Calculations on an O atom (bonded to 3 In and 1 Zn; 2.51 Å from the defect) at an O vacancy (charge +2; the missing O was bonded to 1 In, 1 Ga and 1 Zn; nearest metals Ga at 1.7 Å, Zn at 2.4 Å, In at 2.9 Å, Zn at 3.1 Å and In at 3.6 Å) in amorphous InGaZnO₄ quenched at 270 K/ps with DFT (r2SCAN) (remark: not checked against measurements; a learned potential made the glass; the structure isn't a minimum in HSE06; without the cell's charged background, about 0.2 eV higher per unit of positive charge; with the core hole its sign may differ) yield an O 1s binding energy shift without final-state effects, relative to the O average in the defect-free film of 0.56 eV and a ΔEB(O 1s, initial state) with respect to the same site in the defect-free cell of 0.39 eV. Calculations on gaseous MoO(OH)⁻ (triplet, anion of: hydroxooxomolybdenum) with r2SCAN-D4//ωB97X-D3(BJ) yield an Eel(quintet) − Eel(triplet) of 0.14 eV. Calculations on one CO molecule in amorphous silicon oxycarbide with 9% C and no H (modelled as Si42C10O64) (at one cell's bottleneck, in a ring of 12 Si, 1 C and 11 O atoms, centred 2.84 Å from the nearest atom of the undisturbed glass, closest contact C to O 2.85 Å, at the transition state) with r2SCAN+rVV10 (remark: the glass is a bond-switching model; for the intact gas, which may also react with the glass) yield a molecular Bader charge of 0.00 e, a length of the intramolecular bond (r_intra) of 1.137 Å, a maximum atomic displacement of the glass of 0.04 Å and a strain energy stored in the glass of 0.00 eV. With rev-vdW-DF2, we obtain for MoO₂I on C-precovered Mo(110) (8.9 C/nm²) (A = 1.12 nm²) (remark: the surface itself rearranges; the layer rearranges into a higher form than its reference, and a lower one may exist; the layer has a lower arrangement that the search missed; may include a further rebuilding of the surface) a shortest bond from adsorbate Mo to surface Mo of 2.52 Å, a nearest-neighbour I_ads–Mo_surf distance of 2.82 Å, a nearest-neighbour O_ads–Mo_surf distance of 1.87 Å, a Mo–I bond distance in the adsorbate of 2.97 Å and a longest intra-adsorbate Mo-O bond length of 2.03 Å. Calculations on gaseous MgCp(NHMe) (name: (cyclopentadienyl)(methylamido)magnesium) with binary-encounter-Bethe (BEB) theory on Hartree-Fock orbitals with an ωB97M-V threshold (remark: not checked against measurements) yield a peak electron-impact TICS of 19.0 Å² and a position of the maximum in the electron ionisation cross-section of 70 eV. With DFT (r2SCAN), we obtain for layered hexagonal Al₀.₇₅Sc₀.₂₅N doped with 8.33 cat% Ga, held flat (epitaxial constraint: wurtzite-phase (0001), biaxial strain -3%, single quasirandom configuration, Al₃₂Sc₁₂Ga₄N₄₈) (remark: not checked against measurements) a total energy difference with respect to the wurtzite-phase film of 555.7 meV per formula unit. Calculations on the protonolysis reaction SiBr₄(g) + HCl(g) → SiBr₃Cl(g) + HBr(g) with PBE0-D3(BJ)//ωB97X-D3(BJ) yield an enthalpy change of the reaction at 298 K of -4.0 kJ mol⁻¹. Calculations on SiH(CH₃)₂ adsorbed on the Ru(0001) surface with rev-vdW-DF2 yield a nearest-neighbour Si_ads–Ru_surf distance of 2.39 Å, a nearest-neighbour H_ads–Ru_surf distance of 1.70 Å, a longest intra-adsorbate C-Si bond length of 1.92 Å and a Si–H bond distance in the adsorbate of 1.80 Å. Calculations on the reaction O-H* + Ru(tmm)(CO)3 → O-Ru(CO)3(tmm·H)* (Ru(tmm)(CO)3 = tricarbonyl(trimethylenemethane)ruthenium) at a full inhibitor layer of aniline (bound by aniline + OH* → C6H6N* + H2O; 2.7 per nm²), less one molecule per cell, on amorphous TiO2 with 4.1 OH per nm² (1.46 nm² cell) with HSE06-D3(BJ)//r2SCAN+rVV10 (remark: not checked against measurements; an unconfirmed saddle; one patch of a glass that a learned potential made) yield a saddle-point energy relative to the isolated reactants of 0.22 eV, a surface reaction barrier starting from the adsorbed state of 1.07 eV and a ΔETS = ETS(with inhibitor) − ETS(without inhibitor), best site on each surface of 0.00 eV. With DFT (r2SCAN), we obtain for layered hexagonal GaN, held flat (unstrained) (remark: not checked against measurements) a total energy difference with respect to the wurtzite phase of 495.4 meV per formula unit. With ωB97M-V//ωB97X-D3(BJ), we obtain for gaseous GaBr (name: gallium monobromide) a vertical ionization potential of 9.61 eV. Calculations on an O atom (neighbours Ga at 1.88 Å (which has 4 O), Ga at 1.93 Å (5 O), Ga at 1.98 Å (5 O)) in amorphous In-Ga-O with In:Ga = 1:1 (quenched structure 2, no defects) with DFT (r2SCAN) (remark: not checked against measurements; a learned potential made the glass) yield an O 1s binding energy shift without final-state effects, relative to the O average in the defect-free film of 0.47 eV. With a collision-limit estimate on ωB97M(2)//PBE0-D3(BJ), we obtain for the gas-phase reaction Ta(NtBu)Br3 → Ta(NtBu)Br2 + Br (remark: not checked against measurements) an upper-bound log10 k(p→∞) at 200 °C, with k in s⁻¹ of -28.1, an upper-bound log10 k(p→∞) at 300 °C, with k in s⁻¹ of -20.1 and an upper-bound log10 k(p→∞) at 400 °C, with k in s⁻¹ of -14.5. With HSE06 on r2SCAN geometries, we obtain for the Si vacancy at the perfect screw dislocation in Si in Fd-3m (Burgers vector 1/2⟨110⟩, line along ⟨110⟩, core structure: glide set, reconstructed with a double period, one defect per 15.4 Å of line) (remark: not checked against measurements) a most stable charge state at the dislocation core with the Fermi level at mid-gap of 0.00 e, a thermodynamically stable defect charge state in bulk, midgap Fermi level of 0.00 e, a (+2/+1) transition level above the bulk valence band maximum for the defect in bulk material of 0.08 eV, a (+1/0) transition level above the bulk valence band maximum for the defect in bulk material of 0.12 eV, a (0/-1) transition level above the bulk valence band maximum for the defect in bulk material of 0.79 eV and a (-1/-2) transition level above the bulk valence band maximum for the defect in bulk material of 0.94 eV. With B2GP-PLYP-D3(BJ)//ωB97X-D3(BJ), we obtain for the gas-phase dissociation GaMe2I → GaMeI + CH3 (remark: not checked against measurements) a D_0 of 3.07 eV. With r2SCAN-D4/SMD//B3LYP-D4 with no outer waters, we obtain for the aqueous conversion of [In(C2H7NO)2(H2O)2]³⁺ (distorted octahedral, singlet, ligand bound by 2 alcohol OH and 2 amine N, protonated at coordinated alcohol O ×2) to [In(C2H7NO)2(H2O)4]³⁺ (pentagonal bipyramidal, singlet, ligand bound by 1 alcohol OH and 2 amine N, protonated at alcohol O and coordinated alcohol O) (balanced by liquid water; ligand, in any protonation state: ethanolamine) (remark: not checked against measurements) a Gibbs energy change under standard-state conditions at 25 °C of 18.1 kJ mol⁻¹.